Calculated properties

Within r2SCAN meta-GGA, tantalum trialuminide [No. 139] (D0_22, constant P = 8 GPa, tension ∥ [001], other stress components relaxed, stress and strain relative to the hydrostatically compressed cell) (remark: past the first instability in r2SCAN) is found to have an interatomic distance of the most elongated Ta-Al neighbor pair at 17.5% strain in tension of 3.072 Å, an interatomic distance of the most elongated Ta-Al neighbor pair at 20% strain in tension of 3.112 Å, an interatomic distance of the most elongated Ta-Al neighbor pair at 22.5% strain in tension of 3.153 Å, an interatomic distance of the most elongated Ta-Al neighbor pair at 25% strain in tension of 3.193 Å, an interatomic distance of the most elongated Ta-Al neighbor pair at 27.5% strain in tension of 3.235 Å and an interatomic distance of the most elongated Ta-Al neighbor pair at 30% strain in tension of 3.277 Å.